Calculated properties

formula	case	method	remark	q_IAO(O) in the ground state [e]
orthorhombic Hf0.5Zr0.5O2(100) on amorphous SiO2	O atom (bonded to 1 Si at 1.58 Å and 1 Hf at 2.00 Å with an angle of 125°; 3.7 Å from the defect's centre; 0.7 Å into the amorphous SiO2 from the interface) at an O vacancy with added 2 F (charge 0; 0.7 Å into the orthorhombic Hf0.5Zr0.5O2 from the interface) in a stack	HSE	one small model of the interface; the alloy is an ordered stand-in	-0.85
amorphous HfO2 on monolayer WSe2	O atom (bonded to 3 Hf at 2.02 to 2.11 Å; 2.7 Å from the defect's centre; 4.5 Å into the amorphous HfO2 from the other interface) at interstitial H (charge +1; 6.7 Å into the amorphous HfO2 from the interface) in a stack	HSE06 on HSE06+D3(BJ) geometries	one small model of the interface; includes a wider rearrangement of the stack	-0.77